Calculated properties

1. trigonal Sc2InGaO6 (space group P-3m1), at 1.5 GPa: r²SCAN calculated electronic band gap 2.82 eV
2. β-CoGa: DFT-LDA average DOS within approximately ±0.2 eV of the Fermi level 0.687 states/eV per atom, ⟨vF⟩ 2.739 10⁵ m/s
3. PB3O6 (space group C2): mTASK (remark: doubtful) harmonic mean of the directional hole effective masses 3.011 m_e
4. LiSrSb (space group P4/nmm): r2SCAN+SOC (remark: doubtful) electron band mass 0.54 m_e